crystal & system & functional & remark & mean surface-adsorbate O-Hf bond length [Å] & mean surface-adsorbate C-Hf bond length [Å] & mean Bader charge of the largest adsorbed fragment of a molecule [e] & change in the surface-normal dipole moment per cell compared with the uninhibited surface, positive if its positive end is on the vacuum side [e Å] \\
\hline
amorphous HfO2 with 6.7 OH/nm² & inhibitor layer of HCOOH (bound by HCOOH + OH* → CHO2* + H2O), inhibitor coverage 0.8 nm⁻² (molecules), 1.19 nm² cell & r²SCAN+rVV10 & one patch of a glass that a learned potential made & 2.29 & 2.64 & -0.76 & 0.14 \\